compound, method, remark, result
"cubic ZnS (110)/orthorhombic Ge2ON2 (110), lattice match 2", r²SCAN+rVV10, -, interface separation energy 0.768 J m-2; shortest interatomic distance across the interface 1.94 angstrom; interface dipole potential step ΔV -0.763 eV
"hexagonal Zr (0001)/D88 Ti5Si3 (0001), lattice match 2", r²SCAN+rVV10, -, interface separation energy 3.58 J m-2; shortest interatomic distance across the interface 2.63 angstrom; ΔΦ (Zr relative to Ti5Si3) -0.0257 eV
orthorhombic perovskite BaTiO3 (100)/tetragonal AlInAs2 (100) [zincblende (110)], r²SCAN+rVV10, -, interface separation energy 0.872 J m-2; shortest interatomic distance across the interface 1.84 angstrom; interface dipole potential step ΔV -0.812 eV
trigonal MgI2 (0001)/hexagonal K3P (0001), r²SCAN+rVV10, -, interface separation energy 0.173 J m-2; shortest interatomic distance across the interface 3.52 angstrom; interface dipole potential step ΔV 0.611 eV
"rhombohedral PdCoO2 (0001)/cubic AlSb (111)A, lattice match 3", r²SCAN+rVV10, this method failed a lab check: work of separation, interface separation energy 3.58 J m-2
Fm-3m Al(110) on Pnma SnSe(100), r²SCAN+rVV10, this method failed a lab check: work of separation, interface separation energy 0.686 J m-2
tetragonal AuI (001)/cubic GaAs (110), r²SCAN+rVV10, -, interface separation energy 0.185 J m-2; shortest interatomic distance across the interface 3.56 angstrom; interface dipole potential step ΔV -0.0558 eV
S-terminated Ti2SC (0001) (211 MAX type) with an Al (111) overlayer, r²SCAN+rVV10, -, work of interfacial separation per unit area 1.62 J m-2; work of adhesion (lesser of the work of separation and twice the metal surface energy) 1.62 J m-2; wetting angle 55.1 deg; interfacial separation 2.16 angstrom